DFT results

compound; space group; method; volume per atom [A^3/atom]
InAlS3; P61, no. 169; DFT-HSE06; 24.0
Pt2AlGe; P21/c, no. 14; DFT-PBEsol; 15.8